Simulation summary

[r2SCAN+rVV10] Ga5As3Te3 (Pc): shear modulus = 33 GPa, Young's modulus = 82 GPa
[r2SCAN+U+rVV10] chromium oxybromide (CrOBr) (Pmmn, No. 59): shear modulus = 33 GPa, Young's modulus = 82 GPa
[r2SCAN+rVV10] RbTe2Y (P63/mmc, No. 194): shear modulus = 19 GPa, Young's modulus = 47 GPa
[DFT (r2SCAN)] Ti3SnC2 MAX phase (P63/mmc): shear modulus = 123 GPa, Young's modulus = 297 GPa [experiment: Young's modulus = 245 GPa (312 MAX phase, 298 K, mean over grain orientations, nanoindentation)]
[DFT (r2SCAN)] η-carbide CNi2W4: shear modulus = 155 GPa, Young's modulus = 403 GPa
[DFT (r2SCAN)] Hf3NZr (Cm, No. 8): shear modulus = 71 GPa, Young's modulus = 181 GPa
[DFT (r2SCAN)] Cd16Hg15O16OsSe16 (P1, No. 1): shear modulus = 13 GPa, Young's modulus = 36 GPa
[r2SCAN+rVV10] KSTl (P21/m, No. 11): shear modulus = 10 GPa, Young's modulus = 27 GPa